Task: estimate the r2SCAN+rVV10 result for a neutral tellurium vacancy (V_Te) in tetragonal Ba4In2Te2S5 in P4/mbm (Te-rich growth conditions).
Answer: formation energy before geometry optimization 2.99 eV and total moment difference (final − initial) 0.0 Bohr magnetons

Q: What does r²SCAN give for a neutral oxygen vacancy (V_O) in orthorhombic BaCoOS in Cmcm (O-rich growth conditions)?
A: The formation energy before geometry optimization is 4.95 eV and the total moment difference (final − initial) is 0.0 Bohr magnetons.

Q: What does r²SCAN give for a neutral oxygen vacancy (V_O) in cubic Gd2Ru2O7 in Fd-3m (at (0.42, 0.12, 0.12), Wyckoff 48f, μ_O at the O-rich limit)?
A: The formation energy before geometry optimization is 4.63 eV and the total moment difference (final − initial) is 0.0 Bohr magnetons.

Task: estimate the r²SCAN result for a neutral boron vacancy (V_B) in cubic Sc3Ni20B6 in Fm-3m (B-rich growth conditions).
Answer: formation energy before geometry optimization 2.28 eV and total moment difference (final − initial) 0.0 Bohr magnetons

Q: What does r²SCAN give for a neutral oxygen vacancy (V_O) in M-type GdTaO4 in C2/c (at (0.24, 0.47, 0.21), Wyckoff 8f, μ_O at the O-rich limit)?
A: The formation energy before geometry optimization is 6.44 eV and the total moment difference (final − initial) is 0.0 Bohr magnetons.

Q: What does r²SCAN give for a neutral copper vacancy (V_Cu) in tetragonal LaCu2Ge2 in I4/mmm (Cu-rich growth conditions)?
A: The formation energy before geometry optimization is 0.94 eV and the total moment difference (final − initial) is 0.0 Bohr magnetons.

Task: estimate the r2SCAN+rVV10 result for a neutral hydrogen vacancy (V_H) in triclinic C22H24N4NiO8 in P-1 (2i, frac. coords. 0.39 0.05 0.91, μ_H at the H-rich limit).
Answer: formation energy before geometry optimization 1.95 eV and total moment difference (final − initial) -1 Bohr magnetons

Task: estimate the r²SCAN result for a neutral manganese vacancy (V_Mn) in cubic MnGa4 in Im-3m (Mn-rich growth conditions).
Answer: formation energy before geometry optimization 3.13 eV and total moment difference (final − initial) 3.9 Bohr magnetons